* 2×1-reconstructed Ge(100) slab with both atoms of every dimer singly H-terminated, Si atom (in Cl5Si2; bonded to 2 Cl and Si, and to Ge of the surface) of the adsorbed product of the step Ge-H* + Si2Cl6 → Ge-Si(SiCl3)Cl2* + HCl (SiCl3 = trichlorosilyl), coverage 0.78 per nm²: r2SCAN ΔSCF on r2SCAN+rVV10 geometries (remark: not checked against measurements; the product may have lower forms) Si 2p3/2 core-electron binding energy shift (ΔCEBE) relative to Si bound to 3 Cl and Si in an isolated Si₂Cl₆ molecule -2.94 eV, initial-state Si 2p3/2 binding energy shift with respect to Si bound to 3 Cl and another Si in gaseous Si₂Cl₆ -0.97 eV, Si 2p3/2 final-state shift vs. Si with 3 Cl and one Si as nearest neighbors in Si₂Cl₆ vapor -1.97 eV
* α-cristobalite SiO2(101) with 4.9 single silanols per nm², Si atom (in C4H12NO3Si; bonded to H, O and N, and to O of the surface) of the adsorbed product of the step O-SiH2(NEt2)* + O3 → O-SiH(NEt2)(OOOH)* (earlier: SiH2(NEt2)2 binds at O-H and loses NEt2 as HNEt2), coverage 0.61 per nm²: r2SCAN ΔSCF on r2SCAN+rVV10 geometries (remark: not checked against measurements; the product may have lower forms) Si 2p3/2 core-level shift (CLS) vs. gas-phase BDEAS Si bonded to 2 H and 2 N 1.76 eV, initial-state part of the Si 2p3/2 shift (relative to Si bonded to 2 H and 2 N in gaseous SiH2(NEt2)2) 2.14 eV, final-state (screening) part of the Si 2p3/2 shift (relative to Si bonded to 2 H and 2 N in gaseous SiH2(NEt2)2) -0.38 eV